According to r2SCAN, ZrTaB4 (No. 191) has an energy width of the hyperbolic regime of 0.00 eV, a CIELAB chroma of 11, a perceptual lightness L* of 79, a CIELAB a* of 1, a b* of 11 and a smallest eigenvalue of the plasma frequency tensor of 6.99 eV.
According to r2SCAN+rVV10, LaPd3Se4 (No. 223) has an energy width of the hyperbolic regime of 0.00 eV, a CIELAB chroma of 4, a perceptual lightness L* of 70, a CIELAB a* of 0.00, a b* of 4 and a smallest eigenvalue of the plasma frequency tensor of 2.46 eV.
At the r2SCAN+rVV10 level, In5Bi3 (No. 140) shows an energy width of the hyperbolic regime of 0.00 eV, a CIELAB chroma of 1, a perceptual lightness L* of 93, a CIELAB a* of 0.00, a b* of 1 and a smallest eigenvalue of the plasma frequency tensor of 3.79 eV.
According to r2SCAN+rVV10, HfZn2Ga (No. 123) has an energy width of the hyperbolic regime of 0.00 eV, a CIELAB chroma of 6, a perceptual lightness L* of 76, a CIELAB a* of -5, a b* of -4 and a smallest eigenvalue of the plasma frequency tensor of 5.04 eV.
At the r2SCAN level, MoNiP (No. 189) shows an energy width of the hyperbolic regime of 0.00 eV, a CIELAB chroma of 1, a perceptual lightness L* of 75.6, a CIELAB a* of 0.00, a b* of 1 and a smallest eigenvalue of the plasma frequency tensor of 2.61 eV.
At the r2SCAN level, Mn5GeSi2 (No. 38) shows an energy width of the hyperbolic regime of 0.00 eV, a CIELAB chroma of 4, a perceptual lightness L* of 77, a CIELAB a* of 1, a b* of 4 and a smallest eigenvalue of the plasma frequency tensor of 2.78 eV.
According to r2SCAN, Mg2ZrIn4 (No. 139) has an energy width of the hyperbolic regime of 0.00 eV, a CIELAB chroma of 1, a perceptual lightness L* of 83, a CIELAB a* of 1, a b* of 0.0 and a smallest eigenvalue of the plasma frequency tensor of 4.97 eV.
At the r2SCAN level, Sc8CoCu2 (C2/m) shows an energy width of the hyperbolic regime of 0.00 eV, a CIELAB chroma of 2, a perceptual lightness L* of 75.3, a CIELAB a* of 2, a b* of 0.0 and a smallest eigenvalue of the plasma frequency tensor of 1.23 eV.
According to r2SCAN, delafossite CoPdO2 has an energy width of the hyperbolic regime of 0.53 eV, a CIELAB chroma of 3, a CIELAB a* of 2, a b* of -1, a middle principal plasma frequency normalised by the highest of 1 and a visible light transmittance of a film 10 nm thick of 38 %.
According to r2SCAN+rVV10, Hg4Te3Se (No. 115) has an energy width of the hyperbolic regime of 0.00 eV, a CIELAB chroma of 4, a perceptual lightness L* of 67, a CIELAB a* of 1, a b* of 4 and a flat-surface solar absorptance of 65 %.
According to r2SCAN, Cu5Ge (No. 155) has an energy width of the hyperbolic regime of 0.00 eV, a CIELAB chroma of 5, a perceptual lightness L* of 86, a CIELAB a* of 1, a b* of 4 and a smallest eigenvalue of the plasma frequency tensor of 6.27 eV.
At the r2SCAN level, VAl (Cmmm) shows an energy width of the hyperbolic regime of 0.00 eV, a CIELAB chroma of 1, a perceptual lightness L* of 78, a CIELAB a* of -1, a b* of 1 and a smallest eigenvalue of the plasma frequency tensor of 2.50 eV.
At the r2SCAN level, Co4GaGe3 (R3) shows an energy width of the hyperbolic regime of 0.00 eV, a CIELAB chroma of 8, a perceptual lightness L* of 77, a CIELAB a* of 1, a b* of 8 and a smallest eigenvalue of the plasma frequency tensor of 2.69 eV.
According to r2SCAN+rVV10, TaW3 (No. 71) has an energy width of the hyperbolic regime of 0.00 eV, a CIELAB chroma of 4, a perceptual lightness L* of 79, a CIELAB a* of 2, a b* of 3 and a smallest eigenvalue of the plasma frequency tensor of 6.47 eV.
At the r2SCAN level, CoGa2Al6 (P-62m) shows an energy width of the hyperbolic regime of 0.00 eV, a CIELAB chroma of 4, a perceptual lightness L* of 86, a CIELAB a* of 2, a b* of -3 and a smallest eigenvalue of the plasma frequency tensor of 4.66 eV.
According to r2SCAN, DyCu4In (F-43m) has an energy width of the hyperbolic regime of 0.00 eV, a CIELAB chroma of 6, a perceptual lightness L* of 87, a CIELAB a* of 0.00, a b* of 6 and a flat-surface solar absorptance of 33 %.